A surface Ni atom (bonded to 4 Si, and to Cl of the adsorbate; 0.2 Å above the adsorbate-free surface's top heavy atom) beside reacted SiMeCl3 (split into CH3Cl2Si (on Ni and Si) and Cl (on Si)) on clean (010) face of orthorhombic NiSi (Pnma, shortest axis b) (coverage 0.89 per nm²) was studied in r2SCAN+rVV10 (remark: the thin slab distorts; the surface is metastable, as it has a lower form; other products may be lower), where its shortest bond length Ni-Si equals 2.22 Å, its longest bond length Ni-Si equals 2.34 Å and its bond length Ni-Cl (to the adsorbate) equals 2.43 Å.